First-principles data

We ran r2SCAN+rVV10 on a (010)-oriented InTeS surface (space group P2_1/c) (terminated by a half layer of S, with InTe beneath) and found that its tensile surface stress averaged over directions is 0.0 N/m.

We ran r2SCAN+rVV10 with HSE06 band edges on C8H14ClGaN6S2 (space group P-1) and found that its p type limit above valence band is 0.57 eV and its n type limit below conduction band is 0.38 eV.

When a (0001)-oriented YNiSn surface (space group P-62m) (Y3Ni-terminated, with Ni2Sn3 beneath) is calculated with r²SCAN, the work function is 3.0 eV.

When F on O's site in CsAgO (space group I4/mmm) is calculated with r2SCAN+rVV10 with HSE06 band edges, the emission width at 300 K (hole capture at charge 0) is 0.51 eV.

When the (001) surface of MgAl2O4 (space group Cmcm) (ending in MgO over O, from the bulk band edges) is calculated with HSE, the ionization potential is 7.4 eV.

When a statistically disordered mixed crystal of InxGa1−xSe (x = 0.75) (space group R3m) is calculated with r2SCAN+rVV10, the energy of formation is -0.7 eV per atom.

We ran r²SCAN on a (10-2)-oriented CuTi2O2(PO4)2 surface (space group P2_1/c) (O-terminated, with O and Ti beneath) and found that its surface energy is 0.9 J/m².

We ran r²SCAN on a (01-12)-oriented Y3ScAl8 surface (space group R3m) (terminated by 2 Y, with 2 Al beneath and, on the other side, terminated by 6 Al, with YSc beneath) and found that its mean surface energy is 1.40 J/m² and its mean tensile surface stress averaged over directions is 1.6 N/m.